Calculated properties

| Compound | Symmetry | Functional | Calculated minimum direct energy gap [eV] |
|---|---|---|---|
| BaBiO₂Br | Cmmm | HSE06 | 3.77 |